Computed values

| Crystal | Space group | System | Method | Remark | Theoretical band gap [eV] | experiment |
|---|---|---|---|---|---|---|
| trigonal BaCa₂P₂ | P-3m1 | - | MS-PBEl | - | 1.85 | - |
| PbZn3Se2Te2 | Cm | - | hybrid DFT (HSE06) | - | 1.62 | - |
| Cd2InN | R-3m | on the lattice of Mg2InN | hybrid DFT (HSE06) | - | 0.00 | - |
| triclinic As₄O₂SeS₃ | P1 | - | rMGGAC | - | 1.59 | - |
| cubic SrAg₂Y | Fm-3m | cell parameters taken from SrMg₂Y | hybrid DFT (HSE06) | - | 0.00 | - |
| MoSTe | R3m | -1% biaxial strain in the (0001) plane | B1WC | - | 1.18 | - |
| trigonal CaLaAl₂Si₂ | P-3m1 | - | hybrid DFT (HSE06) | - | 0.00 | - |
| trigonal ordered AlAs₀.₅Sb₀.₅ | P3m1 | -1% isotropic strain within the (0001) plane | PBE0 | - | 1.64 | - |
| trigonal TiSnPtSe₆ | P3m1 | - | r2SCAN+rVV10 | doubtful: so small a gap may close between the k-points | 0.03 | - |
| orthorhombic AgGaSTe | I2₁2₁2₁ | - | HISS | - | 2.04 | - |
| triclinic MgInGaTe₂S₂ | P1 | - | hybrid DFT (HSE06) | - | 2.26 | - |
| tetragonal LiGaS₂ | I-42d | - | DFT (PBEsol) | - | 3.00 | LiGaS2 (Pna21): band gap 4.15 eV |